| Crystal | System | Method | r(Br-In) at the TS, bond formed [angstrom] | r(S-O) at the TS, bond formed [angstrom] | S-Br separation at the saddle point (bond broken in the reaction) [angstrom] | Minimum possible magnitude of the TS imaginary frequency [cm-1] |
|---|---|---|---|---|---|---|
| clean bixbyite In2O3(111) | ligand transfer O* + SOBr2 → O-SOBr* + Br*, which hands Br to a top In atom (originally bonded to 5 O), surface unit cell of 1.78 nm² | r²SCAN+rVV10 | 2.83 | 1.91 | 2.53 | 102 |